amorphous SiO2 with a methylated surface, used as a model of SiOCH, having 2.8 Si-CH3 and 1.4 OH per square nanometer, reaction O-H* + Ru(tmm)(CO)3 → O-Ru(CO)3(tmm·H)* (Ru(tmm)(CO)3 = tricarbonyl(trimethylenemethane)ruthenium) at a full inhibitor layer of (dimethylamino)dimethyl(3,3,3-trifluoropropyl)silane (bound by SiMe2(C2H4CF3)(NMe2) + H* → SiC5H10F3* + C2H7N; 0.7 per nm²), cell footprint 1.45 nm², gas pressure set to 10 Pa | transition-state theory on ωB97M-V//r2SCAN+rVV10 (remark: not checked against measurements; an unconfirmed saddle; includes a rearrangement of the surface; one patch of a glass that a learned potential made; the product can fall back, so it assumes a further step that takes 1 s; the slab may have a lower form; with estimated vibrations) | log10 of the net rate per site in s⁻¹ at 150 °C, ignoring competing reactions: -20.7 | log10 of the net rate per site in s⁻¹ at 250 °C, ignoring competing reactions: -18.5 | log10 of the net rate per site in s⁻¹ at 350 °C, ignoring competing reactions: -17.7